Simulation summary

PET-OMAD-S (machine-learned potential) run on 6H-silicon carbide (P63mc, hexagonal), initial space group P63mc finished: energy relative to the P3m1 structure = -0.54 meV/atom